Simulation summary

crystal; symmetry; functional; result
CrPd14Sn; P4/mmm; r2SCAN meta-GGA; density of states at the Fermi energy including spin-orbit interaction 1.25 per eV per atom
orthorhombic As2O12Zn7; No. 74; HSE06 hybrid DFT; calculated band gap E_g 2.7 eV